Computed values

| compound | symmetry | case | theory | calculated min. direct gap [eV] |
|---|---|---|---|---|
| Sn₅Si₇ | No. 156 | (10-10)-plane biaxial strain: -0.8% | HSE06 hybrid DFT | 0.253 |